{"formula": "low-density a-InGaZnO4 model with ρ = 5.53 g·cm⁻³", "case": "O atom (neighbours Ga at 1.82 Å (which has 4 O), Ga at 1.83 Å (4 O), In at 2.10 Å (5 O)), non-defective cell, melt-quench realization 8", "xc": "HSE06 ΔSCF on r2SCAN geometries", "remark": "not checked against measurements; a learned potential made the glass", "core-level O 1s binding-energy shift (relative to its element's mean in the defect-free film) [eV]": 0.35}